Simulation summary

[r2SCAN meta-GGA] tetragonal Zn3PdMg4 in P4/mmm: Re εr at 633 nm wavelength = -28, imaginary relative permittivity (2nk) at 633 nm = 15
[r2SCAN meta-GGA] Zr4SnC2Te in P-6m2: Re εr at 633 nm wavelength = 2.8, imaginary relative permittivity (2nk) at 633 nm = 13
[r2SCAN meta-GGA] trigonal Ga6RhSr2 in P-3m1: Re εr at 633 nm wavelength = -12, imaginary relative permittivity (2nk) at 633 nm = 19
[r2SCAN meta-GGA] tetragonal Pd4CaAs2 in P42/mnm: Re εr at 633 nm wavelength = -6.8, imaginary relative permittivity (2nk) at 633 nm = 15
[r2SCAN meta-GGA] orthorhombic Au7Pt5Ba in Imm2: Re εr at 633 nm wavelength = -4.9, imaginary relative permittivity (2nk) at 633 nm = 17
[r2SCAN meta-GGA] hexagonal CoSc6P2 in P-62m: Re εr at 633 nm wavelength = 2.1, imaginary relative permittivity (2nk) at 633 nm = 16
[r2SCAN meta-GGA] orthorhombic In3Ir2ZrY2 in Amm2: Re εr at 633 nm wavelength = -1.8, imaginary relative permittivity (2nk) at 633 nm = 21
[r2SCAN meta-GGA] tetragonal AlMg3Sr4 in P4/mmm: Re εr at 633 nm wavelength = -4.7, imaginary relative permittivity (2nk) at 633 nm = 12
[r2SCAN meta-GGA] tetragonal Ag2SrBS4 in I-42m: Re εr at 633 nm wavelength = 3.2, imaginary relative permittivity (2nk) at 633 nm = 1.5
[r2SCAN meta-GGA] rhombohedral Ni4MgP2 in R-3m: Re εr at 633 nm wavelength = 0.62, imaginary relative permittivity (2nk) at 633 nm = 17
[r2SCAN meta-GGA] monoclinic PdNiY2 in P21/m: Re εr at 633 nm wavelength = -2.2, imaginary relative permittivity (2nk) at 633 nm = 18
[r2SCAN+rVV10] trigonal InAuSb in P3m1: Re εr at 633 nm wavelength = -26, imaginary relative permittivity (2nk) at 633 nm = 27